Formula; Symmetry; System; Functional; Remark; Result
bare Cu(111); -; "reaction C2H5S* + H2 → EtSH + H* at a full inhibitor layer of ethanethiol (bound by EtSH → C2H5S* + ½ H2; 6.1 per nm²), 1.48 nm² cell"; r2SCAN+rVV10; this method missed its lab check on layers' densities and losses; "E(adsorbed products) − E(separated reactants) 0.48 eV; ΔE, separated reactants → separated products 1.19 eV; byproduct desorption energy, E_des 0.71 eV"
amorphous In-Ga-Zn-O (In:Ga:Zn = 1:3:2); -; "O atom (bonded to 2 Ga and 1 Zn; 3.85 Å from the defect) at an O vacancy holding one H (charge +1; as H on metal; the missing O was bonded to 1 In, 1 Ga and 1 Zn; nearest metals Zn at 1.8 Å, In at 2.2 Å, Ga at 2.7 Å, Zn at 3.3 Å and Zn at 3.7 Å)"; LAK on r2SCAN geometries; "such values missed their lab check; a learned potential made the glass"; nuclear quadrupole coupling constant C_Q of ¹⁷O 3.78 MHz
gas-phase reaction AlMe2(vinyl) → AlHMe2 + C2H2; -; -; ωB97M(2)//PBE0-D3(BJ); not checked against measurements; ΔrH(298 K) 179.5 kJ mol⁻¹
a single Al adatom at an A step (with a square microfacet) of Al(111); -; -; DFT-PBEsol; -; relative energy of the lower-edge step site (terrace = 0) -0.760 eV
gaseous RuH2(CO); -; name: carbonyldihydridoruthenium; binary-encounter-Bethe (BEB) theory on Hartree-Fock orbitals with an ωB97M-V threshold; "not checked against measurements; Hartree-Fock's electronic state may differ from DFT's"; "σ_max (total electron-impact ionization) 9.58 Å²; electron ionization (EI) cross-section peak energy 78 eV"
ScF3 bulk phase; Pm-3m; etch reaction ScF3(s) + 2 pyridine(g) → ScF3(py)2(g) (py = pyridine); HSE06-D3(BJ)//r2SCAN+rVV10; only r2SCAN+rVV10 has a lab check's verdict; energy of the overall reaction per atom removed 1.08 eV
reaction CH3CH(C)NCHCNC(CH2)CH2* + O* → CH3CH(C)NCHCNC(CH)CH2* + OH* on the Ni(111) surface; -; -; RPBE//rev-vdW-DF2; not checked against measurements; reaction energy with each species adsorbed separately 0.77 eV
amorphous In-Zn mixed oxide with a molar In-to-Zn ratio of 1:1; -; "O atom (bonded to 4 In; 2.80 Å from the defect) at interstitial H (charge -1; as H on metal; nearest metals Zn at 1.8 Å, In at 1.9 Å, Zn at 2.0 Å, Zn at 3.0 Å and In at 3.1 Å)"; LAK on r2SCAN geometries; "such values missed their lab check; a learned potential made the glass; it may ionize in a larger cell; usually not the lowest form at this charge"; nuclear quadrupole coupling constant C_Q of ¹⁷O -1.97 MHz
amorphous Ga-Zn mixed oxide with a molar Ga-to-Zn ratio of 1:5; -; "Zn atom (bonded to 4 O; 2.58 Å from the defect) at interstitial H (charge -1; as H on metal; nearest metals Zn at 1.7 Å, Zn at 1.8 Å, Zn at 2.6 Å, Zn at 3.3 Å and Zn at 3.3 Å)"; DFT (r2SCAN); "such values missed their lab check; a learned potential made the glass; usually not the lowest form at this charge"; "electric quadrupole interaction constant C_Q(⁶⁷Zn) -17.2 MHz; EFG asymmetry parameter η 0.46"
gas-phase dissociative electron attachment e⁻ + B(OEt) → B + OEt⁻; -; -; r2SCAN-D4//ωB97X-D3(BJ); not checked against measurements; thermodynamic threshold (T = 0 K) 4.53 eV
free-standing (101) slab of tetragonal (P42/nmc) HfO2 with 2 cation layers; -; indexing cell 3.6 Å × 3.6 Å × 5.2 Å, H2O uptake of 4 per 45 Å² per side; PBEsol on r2SCAN+rVV10 geometries; "the same calculation in r2SCAN+rVV10 missed its lab check; it may have no barrier to the lower form; only metastable"; "γ_surf (mean of both faces, relative to the crystal and free H2O at 0 K) -0.4 J m-2; energy of adsorption on the initially bare film, per H2O (negative when energetically favoured) -1.080 eV"
an isolated pair of neutral Si and In atoms; -; lowest electronic state found, relative to the separate atoms; scalar-relativistic CCSD(T); not checked against measurements; "E_int at R = 0.25 Å 7425.7 eV; E_int at R = 0.3 Å 4938.3 eV; E_int at R = 0.35 Å 3438.5 eV; E_int at R = 0.4 Å 2421.2 eV; E_int at R = 0.45 Å 1740.2 eV; E_int at R = 0.5 Å 1282.9 eV"
niobium; Im-3m, #229; freestanding (100) thin film (t = 1.83 nm), 11 monolayers; DFT (r2SCAN); this method missed its lab check on elements' work functions; work function Φ 3.50 eV
gas-phase reaction BCl2(NEt2) → BHCl2 + EtN=CHMe; -; -; PBE0-D3(BJ); not checked against measurements; "ΔrH(298 K) 220.1 kJ mol⁻¹; ΔS(298 K, 1 bar) for the reaction 190 J/(mol K)"
w-ZnO with 4.17% Ti and 4.17% compensating vacancies on the cation sublattice; -; stress-free, Zn44Ti2O48 SQS supercell, one configuration; DFT-PBEsol; the same calculation in r2SCAN+rVV10 missed its lab check; "high-frequency relative permittivity ε∞ perpendicular to c 4.88; high-frequency relative permittivity ε∞ along c 4.95"
substitutional tantalum on the molybdenum sublattice of an unsupported 2H-MoS2 monolayer at 2% tensile biaxial strain; -; -; dielectric-dependent range-separated hybrid r2SCAN; such values missed their lab check; "trap level Et − Ev (-/0) 0.87 eV; trap depth Ec − Et (-/0) 1.37 eV; defect level ε(0/-1) with respect to the vacuum level -5.64 eV"
amorphous Ga-Zn oxide (Ga:Zn = 5:1); -; "Zn atom (bonded to 4 O; 2.44 Å from the defect) at interstitial H (charge +1; as a hydroxyl; nearest metals Zn at 2.4 Å, Ga at 2.6 Å, Ga at 2.6 Å, Zn at 2.8 Å and Zn at 2.8 Å)"; LAK on r2SCAN geometries; "such values missed their lab check; a learned potential made the glass"; electric quadrupole interaction constant C_Q(⁶⁷Zn) 33.6 MHz
H adatom on the Ir(211) surface with an initial N areal density of 3.7 nm⁻²; -; A = 1.09 nm²; rev-vdW-DF2; -; "net atoms-in-molecules (AIM) charge of the adsorbate -0.10 e; work function shift upon adsorption -0.09 eV; largest harmonic frequency of the adsorbed species 1574 cm-1"
HfCp2Cl2 adsorbed on amorphous SiO2 with 2.1 OSiMe3 and 2.1 OH per nm²; -; coverage 0.69 per nm², intact; rev-vdW-DF2//r2SCAN+rVV10; "not checked against measurements; one small patch, and a learned potential made the glass; the surface is metastable, as it has a lower form"; binding energy to the surface (negative if bound) -0.85 eV
an isolated pair of neutral Sc and Cr atoms; -; lowest electronic state found, relative to the separate atoms; scalar-relativistic Hartree-Fock; not checked against measurements; "E_int at R = 0.2 Å 9557.3 eV; E_int at R = 0.25 Å 5963.8 eV; E_int at R = 0.3 Å 3870.3 eV; E_int at R = 0.35 Å 2591.4 eV; E_int at R = 0.4 Å 1802.9 eV; E_int at R = 0.45 Å 1303.2 eV"
Si(001)-2×1 surface with a single subsurface Ge atom beneath the reactive site, otherwise clean; -; reaction H* + H* → H2(g) (recombinative desorption) at neighbouring atoms of two dimers in one row (Si-H and Si-H), surface supercell of 2.36 nm²; RPBE//r2SCAN+rVV10; "r2SCAN+rVV10 missed its lab check on barriers; a bare dimer is flat rather than buckled in some state"; "activation energy Ea 2.04 eV; energy barrier of the reverse surface reaction, from adsorbed products 0.11 eV"
gaseous Ru(Me-amd)⁺; -; triplet, cation of: (N,N'-dimethylacetamidinato)ruthenium; ωB97X-D3(BJ); -; "distance from central Ru to ligand N 1.952 angstrom; N-Ru-N bond angle 66 °"
RhH(CO)4/Rh(111); -; -; detailed balance with unit sticking on rev-vdW-DF2; "this method missed its lab check on binding energies; a bond is so stretched that an adsorbate may be little more than its pieces; some starts fell apart, so it may be short-lived"; "log10 of the desorption rate constant in s⁻¹ at 200 °C -21.3; log10 of the desorption rate constant in s⁻¹ at 300 °C -14.3; log10 of the desorption rate constant in s⁻¹ at 400 °C -9.5"
amorphous InGaZnO4 with a surface OH density of 6.9 nm⁻²; -; intact adsorbed EtOH, θ = 0.86 nm⁻²; r2SCAN on r2SCAN+rVV10 geometries; "one small patch, and a learned potential made the glass; the surface is metastable, as it has a lower form"; change in vacuum level on adsorption (after minus before) -0.32 eV
the gas-phase dissociation Ru(allyl)2 → Ru(allyl) + allyl; -; -; B2GP-PLYP-D3(BJ)//ωB97X-D3(BJ); "not checked against measurements; a ground state's spin is unsure"; bond strength (BDE, 0 K) 3.33 eV
surface reaction NHN_ads → NH_ads + N_ads on single-crystal Ru(10-15); -; -; r2SCAN+rVV10//rev-vdW-DF2; not checked against measurements; reaction energy with each species adsorbed separately -1.31 eV
WF6/Cu2O(111), clean surface; -; molecular adsorption, coverage 0.81 nm⁻²; rev-vdW-DF2//r2SCAN+rVV10; not checked against measurements; binding energy to the surface (negative if bound) -0.87 eV
one He atom on free-standing graphene with a six-atom hole (one ring) whose 6 rim atoms each carry one H; -; -; rev-vdW-DF2 on r2SCAN+rVV10 geometries; r2SCAN+rVV10 missed its lab check on the few such cases measured; physisorption energy (negative if bound) -0.024 eV
first transition state in the aqueous cleavage of the Si-O bond of Si(NHSiH3)(OSiH3)(OH)-OSiH3 (a cluster model of silicon oxynitride) by water (helped by H3PO4); -; "3 further explicit waters, etchant at 1 mol/L, associative path; at this point: Si-O forms"; ωB97M-V/SMD//B3LYP-D4; -; "Wiberg bond order between the central Si and the leaving O 0.75; IAO partial charge of the central Si 1.89 e; IAO-derived partial atomic charge on the O being displaced -1.00 e; Wiberg index of the developing Si···O bond 0.19"
isolated system of one neutral cadmium atom and one neutral lanthanum atom; -; lowest-energy state found, ratio of the interatomic potential to the unscreened nuclear repulsion; scalar-relativistic r2SCAN; "not checked against measurements; r2SCAN's free La atom has a configuration that isn't the lowest in CCSD(T)"; "screening function of the repulsive pair potential at 1.1 Å 0.00508; screening function of the repulsive pair potential at 1.2 Å 0.00363; screening function of the repulsive pair potential at 1.3 Å 0.00264; screening function of the repulsive pair potential at 1.4 Å 0.00194; screening function of the repulsive pair potential at 1.5 Å 0.00145; screening function of the repulsive pair potential at 1.6 Å 0.00108"
gaseous SbMe2(NHMe)⁻; -; doublet, anion of: dimethyl(methylamido)antimony; ωB97X-D3(BJ); the ion is at best metastable; "net atomic charge of antimony in the Hirshfeld scheme -0.04 e; minimum Hirshfeld partial charge on any one CH3 ligand -0.31 e; highest signed partial charge on one Me ligand (Hirshfeld partitioning) -0.22 e; Hirshfeld charge on the methylamido ligand -0.43 e; Hirshfeld spin population on the Sb atom 0.58; min. Hirshfeld spin on one Me ligand 0.03"
amorphous In-Ga-Zn-O (In:Ga:Zn = 2:1:2); -; "Zn atom (bonded to 4 O; 3.55 Å from the defect) at an O vacancy (charge +2; the missing O was bonded to 2 In and 2 Zn; nearest metals Zn at 1.8 Å, In at 2.3 Å, Zn at 2.9 Å, In at 2.9 Å and Zn at 3.2 Å)"; DFT (r2SCAN); "such values missed their lab check; a learned potential made the glass; the sign means little, as η is near 1"; "electric quadrupole interaction constant C_Q(⁶⁷Zn) -15.0 MHz; EFG asymmetry parameter η 0.96"